Calculated properties

Within GAM, PtPdZrSi2 in I-4m2 (remark: doubtful: it includes the strain energy of another functional's geometry) is found to have a formation energy referenced to the I4/mmm phases of ZrPt2Si2 and ZrPd2Si2 of -15.27 meV per atom.